GaRhO3 (P63/mmc) by r2SCAN, from the elastic constants -> longitudinal elastic wave velocity of the polycrystalline aggregate 7.27 km/s, shear-wave speed in the polycrystal 3.87 km/s, Debye temperature θD calculated from elastic constants 589 K
BaPbSn (P3m1) by r2SCAN, from the elastic constants -> longitudinal elastic wave velocity of the polycrystalline aggregate 2.93 km/s, shear-wave speed in the polycrystal 1.65 km/s, Debye temperature θD calculated from elastic constants 157 K